DFT results

Mg2Sn3O8 [P63mc], point defect V_Mg^{×} (4-fold site), 26-atom cell
functional: r²SCAN+D3(BJ)
total spin moment ms of the cell: 2 Bohr magnetons
highest spin moment of any atom: 0.557 Bohr magnetons